{"formula": "OsRu3Sb8", "sg": "C2/m", "xc": "DFT (PBE)", "remark": "doubtful: the gap is so narrow that the bands may be crossed or inverted", "theoretical band gap [eV]": 0.04}